1. Ga-Zn-O in the amorphous phase (Ga:Zn at. ratio 1:2), Ga atom (neighbours O at 1.87, 1.88 and 1.91 Å; H at 1.52 Å; nearest metal Ga at 3.01 Å; 1.52 Å from the defect) at interstitial H (charge -1; as H on metal; nearest metals Ga at 1.5 Å, Zn at 2.2 Å, Zn at 2.3 Å, Zn at 2.9 Å and Zn at 3.4 Å): HSE06 on r²SCAN geometries (remark: such values missed their lab check; a learned potential made the glass; usually not the lowest form at this charge) quadrupole coupling C_Q of ⁷¹Ga -29.8 MHz, field-gradient asymmetry η 0.50
2. quartz (SiO<sub>2</sub>) (P3<sub>2</sub>21, trigonal), Pd incorporated on the Si sublattice (PdSi), spin magnetic moments of 2 and 1 μB in charge states 0 and -1, respectively, metastable in charge state -1: r²SCAN + one-dimensional multiphonon theory with HSE06 coupling (remark: the spin is unsure; a lower state was found; from an extrapolated curve; other routes probably dominate; such values missed their lab check badly, and real capture can be far faster) direct multiphonon capture cross-section at 300 K (hole capture at charge -1) 9.1e-19 cm²
3. fluorinated (-111) surface of monoclinic ZrO<sub>2</sub> with 18.0 F atoms per nm², reaction Zr* + 4 F* + 3 HI(g) → Zr vacancy + ZrFI3(g) + 3 HF(g) at a top Zr atom (originally bonded to already come out onto the surface, 6.4 Å from its site, and has 6 F), rebuilt surface structure, A<sub>cell</sub> = 1.33 nm²: ωB97M-V//r²SCAN+rVV10 (remark: r2SCAN+rVV10 missed its lab check on which materials etch; the surface has many rebuilt forms, and lower ones may exist; the surface is metastable, as it has a lower form) overall reaction energy per atom removed 3.59 eV
4. β-Si<sub>3</sub>N<sub>4</sub>(0001) with 6.0 NH<sub>2</sub>/nm² and 6.0 NH/nm², band of the rock of NH2 bonded to Si (5 modes per cell) at the reacting site before the step N-H* + Hf(NEtMe)4 → N-Hf(NEtMe)3* + HNEtMe, 1.5 nm² per periodic cell: DFT-PBEsol (remark: not checked against measurements) infrared intensity (per cell, field normal to the surface) 3.0 km/mol
5. gas-phase reaction HfF(NMe2)3 → Hf(NMe2)3 + F: CCSD(T)//PBE0-D3(BJ) (remark: not checked against measurements) bond dissociation enthalpy at 298 K 684.7 kJ/mol
6. a-InGaZnO<sub>4</sub> obtained at a quenching rate of 3 K ps⁻¹, Ga atom (with a share of the trapped electrons; neighbours O at 1.88, 1.93 and 1.96 Å; nearest metal Zn at 2.66 Å; 1.68 Å from the defect) at an O vacancy (charge 0; the missing O was bonded to 1 Ga and 2 Zn; nearest metals Zn at 1.5 Å, Ga at 1.7 Å, Zn at 1.9 Å, Zn at 3.2 Å and Zn at 3.5 Å): LAK on r²SCAN geometries (remark: such values missed their lab check; a learned potential made the glass) quadrupole coupling C_Q of ⁷¹Ga -23.1 MHz, field-gradient asymmetry η 0.47
7. sinoite (Si<sub>2</sub>N<sub>2</sub>O), F–B complex (FO–BSi), charge 0, atom: B with 3 N at 1.48 to 1.49 Å, part of the defect: HSE06 ΔSCF on r²SCAN geometries (remark: such values missed their lab check, which had only other elements) core-level B 1s binding-energy shift (relative to B on Si's site at charge -1) 0.35 eV
8. reaction SiOC(CH3)(CHC(CH3)(O))* → acac* + Si* on Ni/Si-terminated NiSi(111), acac: acetylacetonate: rev-vdW-DF2 (remark: this method missed its lab check; the surface itself rearranges; the barrier may be too low, as DFT didn't follow the whole path) activation barrier from the adsorbed reactant 0.45 eV
9. aqueous-phase acidic hydrolysis of the silicon–nitrogen bond by H<sub>3</sub>O⁺ in silicon nitride modeled as the Si(OH)<sub>3</sub>-NHSiF<sub>3</sub> cluster, 3 added explicit waters, c(etchant) = 1 mol/L, along the associative path: LC-ωPBE-D3(BJ)/SMD//B3LYP-D4 (remark: this method missed its lab check; probably too high, as the hydronium must stay beside the bond; ωB97M-V's Si-N barriers are far below those from measured etch rates) Gibbs energy barrier at 25 °C (largest rise from the reactants or any minimum reached first) 86.6 kJ/mol, log10 of the Eyring rate per bond in s⁻¹ (25 °C, 1 mol/L of etchant) -2.4
10. the gas-phase reaction GaH2F → GaH + HF: CCSD(T)//PBE0-D3(BJ) (remark: not checked against measurements) activation enthalpy at 298 K (one step) 234.4 kJ/mol
11. prereaction complex for gas-phase formation of SiH<sub>2</sub>ClN(CH<sub>3</sub>)<sub>2</sub> and HCl from SiH<sub>2</sub>Cl<sub>2</sub> and HN(CH<sub>3</sub>)<sub>2</sub> by protonolysis, singlet spin state: ωB97X-D3(BJ) H-Cl distance (bond that the reaction forms) 2.80 Å, H-Cl Mayer bond order (bond that the reaction forms) 0.00
12. planar-constrained hexagonal h-AlN with 12.5% of the cations replaced by Mg and 4.17% by Mo, fully relaxed, single Al<sub>40</sub>Mg<sub>6</sub>Mo<sub>2</sub>N<sub>48</sub> SQS: DFT-r2SCAN (remark: not checked against measurements) energy relative to the wurtzite phase 139.2 meV per formula unit
13. amorphous phase of In-Ga-Zn-O with 2:1:2 cation stoichiometry, O atom (of a hydroxyl; neighbours Zn at 1.90 Å (which has 4 O), In at 2.10 Å (6 O); H at 1.011 Å; 1.01 Å from the defect) at interstitial H (charge -1; as a hydroxyl; nearest metals Zn at 2.3 Å, Zn at 2.4 Å, In at 2.5 Å, In at 2.7 Å and In at 3.3 Å): LAK ΔSCF on r²SCAN geometries (remark: a learned potential made the glass; metals trap two of the electrons, and in HSE06 such forms are almost never as stable as charge +1; includes a lasting rearrangement of the glass; without the cell's charged background, about 0.2 eV higher per unit of positive charge) core-level O 1s binding-energy shift (relative to its element's mean in the defect-free film) 0.43 eV
14. monoclinic As<sub>2</sub>Te<sub>3</sub>, Ge incorporated on the As sublattice (GeAs), Wyckoff letter i, multiplicity 4, first shell of 6 Te, mean neighbour distance 2.87 Å, atoms exchanged with the pure elements: r²SCAN+rVV10 with HSE06 band edges (remark: not checked against measurements) formation energy with Fermi level in mid gap 0.07 eV, most stable charge with Fermi level in mid gap -1 e
15. gaseous SeHEt, name: ethylhydridoselenium: binary-encounter-Bethe (BEB) theory on Hartree-Fock orbitals with an ωB97M-V threshold (remark: not checked against measurements) total electron-impact ionization cross section at 70 eV 10.2 Å², total electron-impact ionization cross section at 100 eV 9.66 Å², total electron-impact ionization cross section at 200 eV 7.36 Å², total electron-impact ionization cross section at 500 eV 4.19 Å², total electron-impact ionization cross section at 1000 eV 2.50 Å²
16. antipolar Pbca phase of ZrO<sub>2</sub> with 6.25% Si substitution on the cation sublattice, in-plane lattice fixed to the polar phase's (001) plane at +3% biaxial strain, most stable orientation of this phase, one Zr<sub>30</sub>Si<sub>2</sub>O<sub>64</sub> special quasirandom structure: DFT-r2SCAN (remark: not checked against measurements) energy relative to the monoclinic film 132.2 meV per formula unit
17. amorphous phase of In-Ga-Zn-O with 2:1:1 cation stoichiometry, In atom (bonded to 5 O at 2.08 to 2.19 Å) (the higher in coupling of 2 such), undefected host, quenched structure no. 1: DFT-r2SCAN (remark: such values missed their lab check, which had only other elements; a learned potential made the glass) quadrupole coupling C_Q of ¹¹⁵In -140 MHz, field-gradient asymmetry η 0.47
18. wurtzite ZnO co-doped with Li (8.33% of cation sites) and Sc (8.33% of cation sites), fully relaxed, single Zn<sub>40</sub>Li<sub>4</sub>Sc<sub>4</sub>O<sub>48</sub> SQS: r²SCAN+rVV10 effective coordination number of O 4.0, mean bond length of O 1.971 Å
19. bare Ru(0001) surface, reaction Hf(NMe2)4 → C8H23HfN4* + H* (by C-H scission; Hf(NMe2)4 = tetrakis(dimethylamido)hafnium) at a full inhibitor layer of pivalic acid (bound by tBuCOOH → C5H9O2* + ½ H2; 3.8 per nm²), less one molecule per cell,, in-plane cell area 1.57 nm²: r²SCAN+rVV10 (remark: the inhibitors move aside, over an unknown barrier) Bader charge of the reacting Ru atom at the transition state 0.03 e, Bader charge of the reacting C atom at the transition state 0.43 e, Bader charge of the reacting H atom at the transition state -0.17 e
20. the Σ3 (77-8)/(-1-14)[1-10] asymmetric tilt grain boundary in bcc W: DFT-PBEsol (remark: not checked against measurements) work of separation 6.79 J/m²
21. gaseous GeMe(OMe)2⁻, singlet, anion of: dimethoxo(methyl)germanium: ωB97X-D3(BJ) zero-point energy 3.212 eV
22. Cu<sub>2</sub>O(100) slab with 5.6 bridge-bonded OH per nm² (native Cu oxide model), reaction C4H12NOSi* + H2 → C4H13NOSi + H* at a full inhibitor layer of bis(dimethylamino)dimethylsilane (bound by SiMe2(NMe2)2 + H* → SiC4H12N* + C2H7N; 1.4 per nm²), in-plane cell area 1.43 nm²: r²SCAN+rVV10 zero-point correction to the transition-state energy (relative to the separated reactants) 0.10 eV
23. bare Cu(111) surface, reaction HfCp(NMe2)3 → Hf(C5H5)(NMe2)2* + NMe2* (HfCp(NMe2)3 = (cyclopentadienyl)tris(dimethylamido)hafnium) at a full inhibitor layer of hexanethiol (bound by HexSH → C6H13S* + ½ H2; 6.1 per nm²), surface cell area 1.48 nm², p = 10 Pa: transition-state theory on optB88-vdW//r²SCAN+rVV10 (remark: not checked against measurements; a surface atom is drawn up, over an unknown barrier; from a constrained structure, not a true saddle; its electronic state is in doubt; with estimated vibrations) log10 of the rate constant of the reaction from the adsorbed state in s⁻¹ (250 °C) -26.3
24. CoAl (Pm-3m, cubic), Cl interstitial defect (Cl<sub>i</sub>), most stable position, Cl coordination: 4 Co + 2 Al: DFT-r2SCAN (remark: run without spin, though r2SCAN would give the crystal moments) shortest Cl-Co distance 1.98 Å, shortest Cl-Al distance 2.06 Å, distance of Cl from the nearest ideal Al site 1.56 Å